Simulation summary

Task: estimate the r2SCAN+rVV10 result for the reaction GaCl3(en)* + 3 H* (on O) → Ga vacancy holding 3 H + GaCl3(en)(g) (en = ethylenediamine) at a top Ga atom (originally bonded to 3 O) on bare β-Ga2O3(010) (1.37 nm² cell) (remark: not checked against measurements; a state may be metastable; the surface is metastable, as it has a lower form).
Answer: desorption energy (E_des) of the etch product 4.14 eV

Q: What does r2SCAN+rVV10 give for the reaction Al(NH2)* + 2 F* → AlF2(NH2)(g) at the added Al atom (originally bonded to 5 F) on α-AlF3(01-12) with an added AlF3 monomer (simulation cell with a 1.92 nm² cross-section parallel to the surface) (remark: not checked against measurements)?
A: The desorption energy (E_des) of the etch product is 4.00 eV.

Q: What does ωB97M-V//r2SCAN+rVV10 give for the reaction Ga(OH)3* → Ga vacancy + Ga(OH)3(g) at a top Ga atom (originally bonded to 5 F) on GaF3(01-12) at its fivefold site (2.01 nm² cell) (remark: not checked against measurements)?
A: The desorption energy (E_des) of the etch product is 5.51 eV.

Task: estimate the RPBE//r2SCAN+rVV10 result for the reaction Zn(tfac)2* → Zn vacancy + Zn(tfac)2(g) (tfac = trifluoroacetylacetonate) at a top Zn atom (originally bonded to 5 F) on ZnF2 surface with (110) orientation (simulation cell with a 1.65 nm² cross-section parallel to the surface) (remark: not checked against measurements; a state may be metastable).
Answer: desorption energy (E_des) of the etch product -1.30 eV

Task: estimate the rev-vdW-DF2//r2SCAN+rVV10 result for the reaction Hf(hfac)* + 3 F* → Hf vacancy + HfF3(hfac)(g) at a top Hf atom (originally bonded to 6 F; already out on the surface, 6.3 Å from its lattice site) on fluorinated (-111) surface of monoclinic HfO2 with 18.3 F atoms per nm² (reconstructed surface, 1.31 nm² cell) (remark: not checked against measurements; the surface has many rebuilt forms, and lower ones may exist; the surface is metastable, as it has a lower form).
Answer: desorption energy (E_des) of the etch product 2.07 eV

Task: estimate the ωB97M-V//r2SCAN+rVV10 result for the reaction Ti(CF3COO)4* + 4 H* (on O) → Ti vacancy holding 4 H + Ti(CF3COO)4(g) at a top Ti atom (originally bonded to 5 O) on bare anatase TiO2(101) (simulation cell with a 1.55 nm² cross-section parallel to the surface) (remark: not checked against measurements; a state may be metastable; the last uptake includes an O atom's return to its site).
Answer: desorption energy (E_des) of the etch product 4.63 eV

Q: What does ωB97M-V//r2SCAN+rVV10 give for the reaction Sc(C2H5)2* + F* → Sc vacancy + ScF(C2H5)2(g) at a top Sc atom (originally bonded to 5 F) on ScF3(100) at its fivefold site (simulation cell with a 1.62 nm² cross-section parallel to the surface) (remark: not checked against measurements; includes a rearrangement of the surface; the vacancy's form may be peculiar to r2SCAN+rVV10)?
A: The desorption energy (E_des) of the etch product is 5.28 eV.

Q: What does HSE06-D3(BJ)//r2SCAN+rVV10 give for the reaction ZrH3* + F* → Zr vacancy + ZrH3F(g) at a top Zr atom (originally bonded to 6 F) on β-ZrF4(-111) surface (simulation cell with a 1.80 nm² cross-section parallel to the surface) (remark: not checked against measurements)?
A: The desorption energy (E_des) of the etch product is 3.37 eV.